Computed values

Formula  Symmetry  lab value  Theory  Result
NbSnS3Se  P3m1  -  PBE+D3(BJ)  theoretical density 5.007 g/cm^3; mean nearest-neighbor separation 2.548 Å; lattice constant a 3.542 Å; unit-cell edge length c 11.80 Å; mean Nb-site bond distance (CN = 6) 2.511 Å
PdSe  P63mc  PdSe (P42/m): band gap = 0.2 eV (thermal gap)  PBEsol  calculated band gap 0.0 eV